Calculated properties

Q: What does r2SCAN give for triclinic NaAgAs2S4 [P1, #1]?
A: The ρ is 3.88 g cm⁻³ and the E_coh is 3.10 eV per atom.